Compound	Symmetry	System	measured	Theory	Result
orthorhombic KInOSe	Pmm2	-2.4% uniaxial strain along [100]	-	GGA-PBEsol	a 3.498 Å; b 4.173 Å; c lattice constant 6.907 Å; ρ_calc 4.100 g/cm³; mean nearest-neighbour (NN) spacing 2.349 Å; shortest In nearest-neighbour distance 2.112 Å
β-trisilicon tetranitride	-	+2.4% biaxial strain in the (0001) plane	unstrained Si3N4 (P63/m): density = 3.2 g/cm³ (ceramic, hot-pressed, >95% Si3N4); unstrained Si3N4 (hexagonal, P63/m): a = 7.608, c = 2.911 Å (298 K, hexagonal form with the shorter c axis)	GGA-PBEsol	a 7.808 Å; c lattice constant 2.885 Å; ρ_calc 3.059 g/cm³; mean nearest-neighbour (NN) spacing 1.753 Å; shortest Si nearest-neighbour distance 1.751 Å; distance from Si to its farthest first-shell neighbor 1.771 Å
orthorhombic Li₂HOCl	Pnma	-	-	GGA-PBEsol	a 9.648 Å; b 5.410 Å; c lattice constant 5.544 Å; ρ_calc 1.523 g/cm³; mean nearest-neighbour (NN) spacing 1.612 Å; shortest Li nearest-neighbour distance 1.921 Å
3R-MoS2	R3m	-	a = 3.17, c = 18.38 Å (3R), density = 5.0098 g/cm³ (3R, single crystal)	rev-vdW-DF2	a 3.170 Å; c lattice constant 18.38 Å; ρ_calc 4.985 g/cm³; mean nearest-neighbour (NN) spacing 2.409 Å